| Crystal | Symmetry | Case | Functional | Remark | Result |
|---|---|---|---|---|---|
| trigonal Al2C2TaTi3(11-20) slab | No. 156 | 6.1-Å-thick slab | optB88-vdW | doubtful: it includes the strain energy of another functional's geometry | surface energy 2.68 J/m² |
| Ti2Ag3 | P4/nmm | (100) surface, 5.0 Å film | PBEsol+DMFT | - | largest lasting moment of a d shell in the paramagnet 0.979 μB; largest instantaneous moment of a d shell 1.903 μB; mass enhancement of the quasiparticles 1.653 |
| rhombohedral Pt3Sn4 | No. 166 | V_Sn^0 (7-fold site), 28 atoms per supercell | MS1 | - | density of states within about 0.4 eV of the Fermi level 0.340 states/eV per atom |
| Ni5CuGe2 | Pbam | Al substituting for Ge, 1 in 8 | PBEsol | - | density of states within about 0.4 eV of the Fermi level 0.465 states/eV per atom |
| trigonal Cl6InNiRb | No. 149 | Cl_i^0, vs. pure elements, 27 atoms/cell | HSE06 | doubtful: it includes the strain energy of another functional's geometry | defect formation energy 1.40 eV |
| TiTaMoAl | P4mm | (110) surface, 4.6 Å film | GAM | doubtful: it includes the strain energy of another functional's geometry | surface energy 2.75 J/m² |
| monoclinic GaRhSe3 | No. 11 | - | rVV10 | - | hole mass (harmonic mean over directions) 0.698 m_e; shear modulus (Hill average) 14.97 GPa; Young's modulus (Hill average) 38.39 GPa; Poisson's ratio (Hill average) 0.282 |
| orthorhombic ordered Mg0.5Zn0.5Te | No. 62 | - | N12-SX | - | computed smallest direct gap 2.650 eV |
| monoclinic MoNb8W2(001) slab | No. 12 | 12.2-Å-thick slab | PBEsol | - | density of states within about 0.2 eV of the Fermi level 0.967 states/eV per atom |
| rhombohedral IrO12Sc6 | No. 148 | - | PBE0 | doubtful | computed widest gap near the Fermi level 2.836 eV |
| orthorhombic Cu2NiO4 | No. 70 | Co_Ni, substitution level 1/4 | r2SCAN | - | density of states within about 0.4 eV of the Fermi level 0.296 states/eV per atom; spin polarisation near the Fermi level -63.12 %; net spin moment of the cell 8.996 μB; largest spin moment on one atom 2.758 μB |
| W2S3Te | C2/m | sheet, 1 layer | BEEF-vdW | doubtful: it includes the strain energy of another functional's geometry | energy of formation -0.56 eV per atom |
| Ti2TaNi2Al5 | P4/mbm | (101) surface, 3.6 Å film | PBEsol+DMFT | - | largest lasting moment of a d shell in the paramagnet 0.287 μB; largest instantaneous moment of a d shell 1.660 μB |
| trigonal In2La2NiPt3(11-20) slab | No. 156 | 11.4-Å-thick slab | HISS | - | computed band gap 0.00 eV |
| AuOCl | R-3 | H substituting for O, 1 in 12 | PBEsol | doubtful | computed widest gap near the Fermi level 0.515 eV |
| L21 AlNi2Sc(110) slab | - | 8.5-Å-thick slab | r2SCAN | - | mean distance to the nearest neighbour 2.500 Å; distance between the film's outermost nuclei 6.688 Å; shortest distance between two atoms 2.448 Å |
| trigonal Ba3LiO9Ru2 | No. 164 | V_Ba^0 (site 2 of 2), vs. pure elements, 30 atoms/cell | HSE06 | doubtful: it includes the strain energy of another functional's geometry | defect formation energy 7.78 eV |
| orthorhombic BrClCo2Te2 | No. 25 | Te_Co^0 (next to 2 Br and 4 Te), 24 atoms per supercell | r2SCAN+rVV10 | - | mean outward shift of the defect site's first shell of neighbours 0.292 Å; largest shift of a host atom 0.573 Å |
| SnSi7 | Pmm2 | Al substituting for Si (site 4 of 7), 1 in 28 | mBEEF | doubtful: it includes the strain energy of another functional's geometry | substitution energy 0.30 eV |
| rhombohedral CaO6TeZn2 | No. 146 | - | PBEsol | - | mean electronic relative permittivity 4.213; long-wavelength refractive index (mean over directions) 2.053 |
| trigonal ordered Sn0.125Ge0.25Si0.625 | No. 156 | Co_Si (site 4 of 10), substitution level 1/30 | r2SCAN | - | density of states within about 0.4 eV of the Fermi level 0.135 states/eV per atom |
| cubic Ag3HfS4 | No. 215 | - | HSE06 | - | density of states within about 0.4 eV of the Fermi level 0.608 states/eV per atom |
| Heusler Au2HfIn | - | Cd_In, substitution level 1/8 | optB88-vdW | doubtful: it includes the strain energy of another functional's geometry | substitution energy -0.34 eV |
| orthorhombic Ge2Hg5Ni8Zn | No. 38 | - | PBEsol | - | computed band gap 0.00 eV |
| tetragonal Mg2N4SiSn | No. 82 | Al_Si, biaxial ε_∥ = -1.5% on (001), doping level 1/4 | HSE06 | - | computed widest gap near the Fermi level 2.956 eV; computed gap between filled and empty levels 0.000 eV; net spin moment of the cell 1 μB; largest spin moment on one atom 0.164 μB |
| Mg3V2O8 | Cmce | Cr substituting for Mg (site 1 of 2), 1 in 6 | r2SCAN | - | net spin moment of the cell 4 μB |
| rhombohedral InRuZr6 | No. 148 | In_i^0, vs. pure elements, 32 atoms/cell | PBEsol | - | defect formation energy 1.27 eV |
| orthorhombic CsMnO4 | Pnma | (001) surface, 4.0 Å film | LDA | - | ionization potential 7.23 eV |
| monoclinic NiPd2Te4(110) slab | No. 12 | 7.6-Å-thick slab | PBEsol | - | work function 4.71 eV |
| rhombohedral AlO6ScY2 | No. 148 | - | PBEsol | without LO-TO splitting | top optical phonon 714 cm⁻¹ |
| tetragonal NbPdTiZn | No. 99 | Ti_Pd^0, vs. pure elements, 32 atoms/cell | r2SCAN | - | defect formation energy 1.53 eV |
| Rh3CuZn2 | - | (010) film, about 13 Å thick ({110} on the underlying cubic axes), with Au for the outermost Cu | r2SCAN | - | density of states within about 0.2 eV of the Fermi level 1.095 states/eV per atom |